First-principles data

mTASK predicts that CdB2O4 [I4/m] has an effective mass of electrons of 0.67 mₑ.

GGA-PBEsol predicts that SnZrO3 [P4mm] (uniaxial strain ε = -0.5% along [110]) has an effective mass of electrons of 0.33 mₑ.

r²SCAN gives Cu2ZnSiTe4 [Aem2] a formation energy of -0.2 eV/atom.

GGA-PBEsol gives Y3ZnN [P4/mmm] a volume of 20 Å^3/atom.

MACE-MPA-0 (machine-learned potential) gives ZrRuOsAl [F-43m] a volume of 16 Å^3/atom.

SevenNet-0 (machine-learned potential) predicts that ZrTiVN3 [P-3m1] (P-3m1 ordering, 0% unlike pairs) has a ΔE relative to the P3m1 configuration of -17.76 meV per atom.

HSE06+D3(BJ) gives C2H6Mg [P21/c] a calculated lowest direct band-gap energy E_dir of 3.594 eV and a hole eff. mass (directional harmonic avg.) of 3.090 mₑ.

vdW-DF3-opt2 predicts that Ir5GaAl4 [P4/mmm] ([110], [001] shear strain component = +4.5%) has a N(E) within ~0.2 eV of EF of 0.306 states/eV per atom.

r²SCAN gives Cs4Au2PAs [Amm2] a formation energy of -0.6 eV/atom.

QSGW gives KYHfTiO6 [F-43m] a calculated lowest direct band-gap energy E_dir of 4.879 eV.

HISS gives Gd4PtHg2Ga [Pmmm] (uniaxial strain ε = -2.25% along [010]) a calculated E_gap of 0.0 eV.

evGW@r2SCAN predicts that TeAsI [P21/m] ((100) biaxial strain, ε = +2.4%) has a calculated lowest direct band-gap energy E_dir of 1.420 eV.